Simulation summary

Calculations on L11 CuNi [R-3m] with PBE yield an average DOS within approximately ±0.2 eV of the Fermi level of 0.841 states/eV per atom and a mean Fermi speed of 3.513 10⁵ m/s.
With r²SCAN, we obtain for a neutral interstitial fluorine atom (F_i) in hexagonal-diamond Ge [P63/mmc] (relative to the pure elements, supercell of 48 atoms) (remark: doubtful: it includes the strain energy of another functional's geometry) a formation enthalpy of -2.23 eV.
Calculations on the (100) surface of FeB-type TiSi [Pnma] (6.5 Å film) with PW91 (remark: doubtful) yield an average DOS within approximately ±0.2 eV of the Fermi level of 0.530 states/eV per atom.
With MACE-MPA-0 (machine-learned potential), we obtain for the Si3C2Ge (100) surface [I-4m2] (film thickness 6.5 Å) a surface energy of 1.50 J m⁻².
With PET-MAD-S 1.6+D3(BJ) (machine-learned potential), we obtain for Cd2Mg2S2TeSe [Pm] an incompressibility of 50 GPa.
Calculations on antimony replacing selenium (Sb_Se) in Mo2SeTe3 [P-6m2] (1-in-6 replacement) with LDA (remark: doubtful: it includes the strain energy of another functional's geometry) yield a substitutional energy of 1.40 eV.
With PBEsol, we obtain for a (11-20) slab of PdTe (around 10 angstroms thick, outermost palladium swapped out for calcium) a calculated VBM–CBM gap of 0.00 eV.
With PBEsol0, we obtain for a neutral vacant oxygen site (Va_O) (site 3 of 6) in Gd3LaO6 [Pm] (cell size N_atoms = 30) a calculated widest band gap in the vicinity of the Fermi level of 3.559 eV, a calculated highest occupied to lowest unoccupied eigenvalue gap of 1.859 eV, a total spin moment ms of the cell of 63 μB and a largest single-site spin moment (m_max) of 6.869 μB.
With optB86b-vdW, we obtain for lead replacing indium (Pb_In) in InS [P63/mmc] (1-in-16 replacement) (remark: doubtful: the moment doesn't fit the electron count, so bands are partly filled on this k-mesh) a total spin moment ms of the cell of 0.555 μB and a largest single-site spin moment (m_max) of 0.090 μB.
Calculations on Si3Ge2Sn [Cm] with r²SCAN (remark: doubtful: the gap is so narrow that the bands may be inverted) yield a CBM effective mass of 0.24 m_e.
Calculations on GaInS2 [P3m1] with PBE+D3(BJ) yield a hole effective mass (harmonic mean over directions) of 0.302 m_e, a modulus of rigidity (Hill average) of 19.19 GPa, an aggregate Young's modulus Y (VRH) of 48.02 GPa, an elastic constant C11 of 88.59 GPa and an elastic constant C12 of 27.40 GPa.
With revPBE+D3(BJ), we obtain for Sn substituting for As in InBPAs [P3m1] (1 in 9) an average DOS within approximately ±0.4 eV of the Fermi level of 0.101 states/eV per atom.
Calculations on MoSiC2 [P63mc] with PBE (remark: without LO-TO splitting) yield a highest-frequency Γ mode without LO–TO splitting of 760 1/cm.
With MACE-MPA-0 (machine-learned potential), we obtain for a neutral vacant silicon site (Va_Si) in stishovite (SiO2) [P42/mnm] (O-rich environment, 24 atoms per supercell) a formation enthalpy of 5.13 eV.
With vdW-DF-C09, we obtain for TiZrSrBaO6 [Pmm2] (remark: doubtful) a hole effective mass (harmonic mean over directions) of 1.208 m_e.
With AM05, we obtain for the Mn2Ba2OSe2F2 (100) surface [I4/mmm] (film thickness 4.2 Å) (remark: doubtful: it includes the strain energy of another functional's geometry) a surface energy of 0.62 J m⁻².